DFT results

compound  symmetry  system  theory  remark  result
F at an O site in the (100) twin boundary of the monoclinic HfO2 polymorph  -  charge +1, one solute atom per 1.10 nm²  DFT (r2SCAN)  not checked against measurements; no finite-size charge correction  segregation energy from a substitutional site in bulk HfO2 (negative if bound) (most stable site) -0.02 eV
CO2* dissociation to CO* + O* on O/Ir(211) with an initial coverage of 5.5 O atoms/nm²  -  1.09 nm² cell  harmonic transition-state theory on optB88-vdW//rev-vdW-DF2  the same calculation in rev-vdW-DF2 missed its lab check on clean surfaces' barriers  log10 of the forward rate constant in s⁻¹ (200 °C) 1.5; log10 of the forward rate constant in s⁻¹ (300 °C) 3.0; log10 of the forward rate constant in s⁻¹ (400 °C) 4.1; log10 of the backward rate constant in s⁻¹ (300 °C, per site at unit coverages) 5.1; log10 of the reaction probability per collision from the gas (300 °C, if the layer doesn't block it) -8.1
adlayer of dmap on Al-terminated Ni2Al3(10-11)  -  1.93 nm² cell, dmap: 1-dimethylamino-2-propoxide  rev-vdW-DF2  a forced packing, past saturation  work function (4.7 per nm²) 2.93 eV; mean Bader charge per adsorbate (4.7 per nm²) -0.90 e
α-SnO  P4/nmm  K on Sn's site next to a vacancy of O, charge +1, atom: O with 3 Sn at 2.13 to 2.18 Å and 1 K at 2.62 Å, 2.6 Å from the defect  PBEsol ΔSCF on r2SCAN geometries  such values missed their lab check  core-level O 1s binding-energy shift (relative to the perfect crystal) -0.12 eV
amorphous GeSe network  -  reaction Ge-Ge + CH3OH → Ge-OCH3 + H-Ge of one molecule with one Ge-Ge bond, at one 2.47 Å bond picked as typical, with the attacked Ge bonded to 2 Se and 2 Ge, and the leaving Ge to 2 Se and 2 Ge at angles of 91°, 102° and 151° to the bond  r2SCAN on r2SCAN+rVV10 geometries  not checked against measurements; a learned potential made the glass  energy of the molecule beside the bond before it reacts (relative to the free gas and the empty glass) -0.34 eV
bare Pt(111)  -  Si atom (in Cl2Si; bonded to 2 Cl, and to 3 Pt of the surface) of reacted Si2Cl6 (split into Cl3Si (on Pt), Cl2Si (on Pt) and Cl (on Pt)), coverage 0.94 per nm²  RPBE ΔSCF on r2SCAN+rVV10 geometries  its lab check passed, but had no case like this; other products may be lower  core-level Si 2p3/2 binding energy (from the Fermi level, calibrated to one measured line) 100.69 eV
hydroxylated β-Ga2O3(010) surface with 5.8 terminal and 5.8 bridging OH groups per nm²  -  surface Ga atom (bonded to 4 O, and to 2 O of the adsorbate; 1.9 Å below the adsorbate-free surface's top heavy atom) beside the adsorbed product of the step OH* + CF3COOH → O2CCF3* + H2O, coverage 0.73 per nm²  r2SCAN ΔSCF on r2SCAN+rVV10 geometries  its lab check passed, but had no case like this; its calibration, in a metal, may not carry over; the product may have lower forms  core-level Ga 2p3/2 binding energy (from the vacuum level of the adsorbate-free surface, calibrated to one measured line) 1122.74 eV
zinc-blende GaAs  No. 216  pair made of silicon substituting for arsenic and the arsenic vacancy, charge +1, spin 1/2, about Cs symmetry, nucleus: As with 4 Ga at 2.45 to 2.48 Å, 2.45 Å from the atom with the most spin  hybrid DFT (HSE06)  this charge is never the stable one  quadrupole coupling eQVzz/h of ⁷⁵As 23.9 MHz; field-gradient asymmetry η 0.43; net spin on the atom (in its Voronoi cell) 0.040 electrons; net s spin on the atom (in its PAW sphere) 0.002 electrons; net p spin on the atom (in its PAW sphere) 0.016 electrons; net d spin on the atom (in its PAW sphere) 0.001 electrons